[r2SCAN+SOC] Hf4GeC2Bi (P-6m2, No. 187): mean density of states in a window of roughly ±0.4 eV centred on EF = 0.406 states/eV per atom
[HSE06] SnS (Amm2), Al substituting for Sn (4-fold site), 8.33% Al: mean density of states in a window of roughly ±0.4 eV centred on EF = 0.152 states/eV per atom
[r2SCAN] La2BiO2 (I4/mmm), Ca substituting for La, 1 in 10: mean density of states in a window of roughly ±0.4 eV centred on EF = 0.163 states/eV per atom
[PBEsol] IrRhZnAl intermetallic (F-43m, No. 216), substitutional Pt impurity at the Rh site (PtRh), 1 in 8: mean density of states in a window of roughly ±0.4 eV centred on EF = 0.271 states/eV per atom
[vdW-DF3-opt2] tantalum molybdenum nitride TaMoN (P4/nmm, No. 129), substitutional Sb impurity at the Mo site (SbMo), 25% Sb: mean density of states in a window of roughly ±0.4 eV centred on EF = 0.411 states/eV per atom
[BEEF-vdW] TiNi3 intermetallic (C2/m, No. 12), substitutional Pt impurity at the Ni site (PtNi) (site 1 of 2), 1 in 27 (remark: doubtful: the average over energy may be far from the value at the Fermi level itself, and can even change the other way): mean density of states in a window of roughly ±0.4 eV centred on EF = 0.374 states/eV per atom
[r2SCAN+D3(BJ)-ATM] RuAlO4 (P21/c), S substituting for O (next to 2 Al and 1 Ru), 1 in 24 (remark: doubtful: the cells may be in different spin or electronic states, so their differences needn't come from the stated change): mean density of states in a window of roughly ±0.4 eV centred on EF = 0.238 states/eV per atom, spin polarization near the Fermi level = -13.15 %, total spin moment per cell = 11.98 μB, highest spin moment of any atom = 1.647 μB
[LDA] yttrium bismuth oxide Y2BiO2 (I4/mmm, No. 139), substitutional C impurity at the O site (CO), 1 in 10: mean density of states in a window of roughly ±0.4 eV centred on EF = 0.309 states/eV per atom
[r2SCAN] tungsten vanadium oxide WVO4 (P-421m, No. 113): mean density of states in a window of roughly ±0.4 eV centred on EF = 0.390 states/eV per atom
[PBEsol] Ta5VSn2 (P-4m2), Mn substituting for V, 1 in 4: mean density of states in a window of roughly ±0.4 eV centred on EF = 1.005 states/eV per atom, spin polarization near the Fermi level = -5.10 %, total spin moment per cell = 1.132 μB, highest spin moment of any atom = 1.532 μB
[HISS] CuAg2SiS4 (I-4, No. 82), neutral Cu vacancy defect (VCu), 32-atom cell (remark: doubtful: the average over energy may be far from the value at the Fermi level itself, and can even change the other way): mean density of states in a window of roughly ±0.4 eV centred on EF = 0.523 states/eV per atom
[LDA] La9Co2Sn3 intermetallic (P-3m1, No. 164), neutral Co vacancy defect (VCo), 28-atom cell: mean density of states in a window of roughly ±0.4 eV centred on EF = 0.926 states/eV per atom
[r2SCAN] Zr10In3Bi3 intermetallic (P-62m, No. 189), neutral Zr on the Bi site (ZrBi), 32-atom cell: mean density of states in a window of roughly ±0.4 eV centred on EF = 0.697 states/eV per atom
[PBEsol] strontium hafnium platinum germanide Sr2HfPt4Ge3 (C222, No. 21), substitutional Ir impurity at the Pt site (IrPt) (site 1 of 3), 1 in 12: mean density of states in a window of roughly ±0.4 eV centred on EF = 0.539 states/eV per atom
[HSE06] Sc4IrPt2Zn intermetallic (R-3m, No. 166): mean density of states in a window of roughly ±0.4 eV centred on EF = 0.374 states/eV per atom
[HSE06] Ni4Hf8AsP3 (Cm, No. 8): mean density of states in a window of roughly ±0.4 eV centred on EF = 0.418 states/eV per atom, alloy formation enthalpy from the P21/m parent compounds Hf2NiP and Hf2NiAs = 2.287 meV/atom
[MS1] nickel indium carbide Ni3InC (R-3m, No. 166): mean density of states in a window of roughly ±0.4 eV centred on EF = 0.468 states/eV per atom
[LDA] Ge3BiGaTe6 (Cm, No. 8), neutral Ge vacancy defect (VGe) (site 2 of 3), 33-atom cell: mean density of states in a window of roughly ±0.4 eV centred on EF = 0.390 states/eV per atom
[HSE06] YSc2Zn intermetallic (P4/mmm, No. 123): mean density of states in a window of roughly ±0.4 eV centred on EF = 0.865 states/eV per atom
[r2SCAN] Mg3ZrIr4 intermetallic (Im-3m, No. 229), neutral Mg vacancy defect (VMg), 32-atom cell (remark: doubtful: the average over energy may be far from the value at the Fermi level itself, and can even change the other way): mean density of states in a window of roughly ±0.4 eV centred on EF = 0.443 states/eV per atom
[r2SCAN] Nb4Zr8Hf4CN15 (Cm, No. 8): mean density of states in a window of roughly ±0.4 eV centred on EF = 0.354 states/eV per atom
[HISS] titanium tin platinum selenide TiSn2PtSe8 (P1, No. 1), neutral Sn vacancy defect (VSn) (site 2 of 2), 24-atom cell: mean density of states in a window of roughly ±0.4 eV centred on EF = 0.065 states/eV per atom
[PBEsol] Heusler Co2MnSi (Fm-3m, No. 225), substitutional Ru impurity at the Co site (RuCo), 1 in 16: mean density of states in a window of roughly ±0.4 eV centred on EF = 0.415 states/eV per atom, spin polarization near the Fermi level = 64.32 %, total spin moment per cell = 39 μB, highest spin moment of any atom = 2.953 μB
[r2SCAN] strontium copper germanide SrCuGe (P63/mmc, No. 194), neutral Ge vacancy defect (VGe), 24-atom cell: mean density of states in a window of roughly ±0.4 eV centred on EF = 0.512 states/eV per atom
[HSE06] Ti3Ni intermetallic (Pm-3n, No. 223): mean density of states in a window of roughly ±0.4 eV centred on EF = 0.845 states/eV per atom
[HSE06] HfIrRhSn intermetallic (I-4m2, No. 119) (remark: doubtful: the average over energy may be far from the value at the Fermi level itself, and can even change the other way): mean density of states in a window of roughly ±0.4 eV centred on EF = 0.162 states/eV per atom
[PBEsol] DyPdBi (F-43m), Ag substituting for Pd, 1 in 8 (remark: doubtful: the cells may be in different spin or electronic states, so their differences needn't come from the stated change): mean density of states in a window of roughly ±0.4 eV centred on EF = 1.740 states/eV per atom, total spin moment per cell = 37.94 μB, highest spin moment of any atom = 4.700 μB
[HSE06] Ir4Rh2Co2Al7Ga (C2/m), close pair (remark: doubtful): mean density of states in a window of roughly ±0.4 eV centred on EF = 0.265 states/eV per atom
[rev-vdW-DF2] 4Hc-TaSe2, substitutional Sn impurity at the Se site (SnSe) (site 1 of 4), 1 in 24: mean density of states in a window of roughly ±0.4 eV centred on EF = 0.605 states/eV per atom
[PBEsol] niobium boride Nb2B3 (Cmcm, No. 63), substitutional Ni impurity at the Nb site (NiNb) (12-fold site), 25% Ni: mean density of states in a window of roughly ±0.4 eV centred on EF = 0.377 states/eV per atom
[r2SCAN] Pd3Ga intermetallic (P63/mmc, No. 194): mean density of states in a window of roughly ±0.4 eV centred on EF = 0.763 states/eV per atom, elastic stiffness c11 = 196.5 GPa, elastic stiffness c12 = 175.1 GPa, elastic stiffness c13 = 141.7 GPa, elastic stiffness c33 = 267.1 GPa, elastic stiffness c44 = -6.17 GPa
[r2SCAN] Zr2O (P-31m): mean density of states in a window of roughly ±0.4 eV centred on EF = 0.434 states/eV per atom